Calculated properties

We ran r²SCAN+rVV10 with independent particles and HSE06's gap on triclinic SiP2OF2 in P-1 and found that its electronic permittivity by independent particles is 5.43, its spread of the onset of absorption between polarisations is 1.39 eV, its limiting solar efficiency of a film 500 nm thick is 29.0 % and its absorption coefficient at 589 nm is 3.48 per μm.
We ran r²SCAN+rVV10 with independent particles and r²SCAN+rVV10's gap on monoclinic NbS2Cl2 in C2/m and found that its electronic permittivity by independent particles is 6.55.
We ran r²SCAN with independent particles and HSE06's gap on orthorhombic NaGa5Ti2O12 in Pbam and found that its electronic permittivity by independent particles is 3.82, its Abbe number is 31.3, its spread of the onset of absorption between polarisations is 0.17 eV and its absorption coefficient at 589 nm is 0.00 per μm.
When tetragonal RaBeCl4 in I41/a (gap: HSE06, wavelength: 589, thickness: 500) is calculated with r²SCAN+rVV10 with independent particles and HSE06's gap, the electronic permittivity by independent particles is 3.00.
When monoclinic Hg3Zn2(PO4)2 in P21/c is calculated with r²SCAN+rVV10 with independent particles and HSE06's gap, the electronic permittivity by independent particles is 4.31, the Abbe number is 10.4, the spread of the onset of absorption between polarisations is 0.78 eV and the absorption coefficient at 589 nm is 0.00 per μm.
When orthorhombic W2O3Cl6 in Cmm2 is calculated with an independent-particle absorption spectrum (r²SCAN+D4, shifted to HSE06's gap), the electronic permittivity by independent particles is 4.25, the long-wave birefringence by independent particles is 0.289, the long-wave refractive index by independent particles is 2.06 and the calculated height of the onset of absorption above the band gap is 0.08 eV.
When TiSnO4 in P2/c (gap: HSE06, wavelength: 589, thickness: 500) is calculated with r²SCAN with independent particles and HSE06's gap, the electronic permittivity by independent particles is 4.70.
As measured, BaO (Fm-3m) has an electronic permittivity of 3.9 (from n squared). We ran r²SCAN with independent particles and HSE06's gap on rock-salt BaO and found that its electronic permittivity by independent particles is 3.68, its Abbe number is 26.2, its spread of the onset of absorption between polarisations is 0.00 eV and its absorption coefficient at 589 nm is 0.00 per μm.
When rhombohedral Sr2CuSbI2 in R3m is calculated with r²SCAN+rVV10 with independent particles and HSE06's gap, the electronic permittivity by independent particles is 6.29, the spread of the onset of absorption between polarisations is 0.92 eV, the limiting solar efficiency of a film 500 nm thick is 11.0 % and the absorption coefficient at 589 nm is 5.46 per μm.
We ran an independent-particle absorption spectrum (r²SCAN, shifted to HSE06's gap) on Na3AlP2 in Ibam and found that its electronic permittivity by independent particles is 6.14, its long-wave birefringence by independent particles is 0.109, its long-wave refractive index by independent particles is 2.48, its spread of the onset of absorption between polarisations is 0.20 eV and its calculated height of the onset of absorption above the band gap is 0.26 eV.
We ran r²SCAN+rVV10 with independent particles and HSE06's gap on orthorhombic K2CuGaP2 in Ibam and found that its electronic permittivity by independent particles is 8.11, its spread of the onset of absorption between polarisations is 0.46 eV, its limiting solar efficiency of a film 500 nm thick is 10.8 % and its absorption coefficient at 589 nm is 2.18 per μm.
When CsLuF4 in Cmcm (gap: HSE06, wavelength: 589, thickness: 500) is calculated with r²SCAN with independent particles and HSE06's gap, the electronic permittivity by independent particles is 2.07.
When trigonal Rb4Hg3Sn3F18 in P-3 is calculated with r²SCAN+rVV10 with independent particles and HSE06's gap, the electronic permittivity by independent particles is 2.89, the limiting solar efficiency of a film 500 nm thick is 2.1 % and the absorption coefficient at 589 nm is 0.00 per μm.
We ran r²SCAN with independent particles and r²SCAN's gap on rhombohedral LiIn2P2 in R-3m (gap: own, wavelength: 589, thickness: 500) and found that its electronic permittivity by independent particles is 10.37.
We ran r²SCAN with independent particles and HSE06's gap on triclinic Nb2Sb3O8(BO3) in P-1 and found that its electronic permittivity by independent particles is 4.78, its Abbe number is 19.4, its spread of the onset of absorption between polarisations is 0.20 eV, its limiting solar efficiency of a film 500 nm thick is 0.6 % and its absorption coefficient at 589 nm is 0.00 per μm.
When monoclinic Hg3Ge2O5 in C2 is calculated with r²SCAN with independent particles and HSE06's gap, the electronic permittivity by independent particles is 5.79, the spread of the onset of absorption between polarisations is 0.12 eV, the limiting solar efficiency of a film 500 nm thick is 9.6 % and the absorption coefficient at 589 nm is 0.00 per μm.
We ran r²SCAN+rVV10 with independent particles and r²SCAN+rVV10's gap on rhombohedral LuYTe3 in R-3 and found that its electronic permittivity by independent particles is 8.73 and its spread of the onset of absorption between polarisations is 0.23 eV.
We ran r²SCAN+rVV10 with independent particles and HSE06's gap on trigonal LaAgCdP2 in P3m1 (gap: HSE06, wavelength: 589, thickness: 500) and found that its electronic permittivity by independent particles is 12.76.
When monoclinic AlTh2TaO8 in P2 is calculated with an independent-particle absorption spectrum (r²SCAN, shifted to HSE06's gap), the electronic permittivity by independent particles is 4.10, the long-wave birefringence by independent particles is 0.049, the long-wave refractive index by independent particles is 2.02, the birefringence at 589 nm, if that lies below the direct gap is 0.055, the refractive index at 589 nm, if that lies below the direct gap is 2.06 and the spread of the onset of absorption between polarisations is 0.24 eV.
When monoclinic ordered SbOI0.5Cl0.5 in C2/m is calculated with an independent-particle absorption spectrum (r²SCAN, shifted to HSE06's gap), the electronic permittivity by independent particles is 4.55, the Abbe number is 13.9, the spread of the onset of absorption between polarisations is 0.59 eV, the birefringence at 350 nm is 0.927, the refractive index at 350 nm is 2.63 and the calculated height of the onset of absorption above the band gap is 0.20 eV.
When Zn4Al4Mo3O16 in P63mc is calculated with r²SCAN with independent particles and HSE06's gap, the electronic permittivity by independent particles is 4.91, the Abbe number is 11.7, the spread of the onset of absorption between polarisations is 0.18 eV, the limiting solar efficiency of a film 500 nm thick is 4.4 % and the absorption coefficient at 589 nm is 0.00 per μm.
When orthorhombic Rb2CuTaSe4 in Fddd is calculated with r²SCAN+rVV10 with independent particles and HSE06's gap, the electronic permittivity by independent particles is 5.01, the Abbe number is 9.3, the spread of the onset of absorption between polarisations is 0.23 eV, the limiting solar efficiency of a film 500 nm thick is 3.0 % and the absorption coefficient at 589 nm is 0.00 per μm.
When orthorhombic Na2CuAs in Cmcm is calculated with r²SCAN+rVV10 with independent particles and HSE06's gap, the electronic permittivity by independent particles is 9.06, the spread of the onset of absorption between polarisations is 0.49 eV, the limiting solar efficiency of a film 500 nm thick is 25.3 % and the absorption coefficient at 589 nm is 28.27 per μm.
When orthorhombic InS in Pnnm is calculated with r²SCAN with independent particles and rev-vdW-DF2's gap, the electronic permittivity by independent particles is 10.16 and the spread of the onset of absorption between polarisations is 0.42 eV.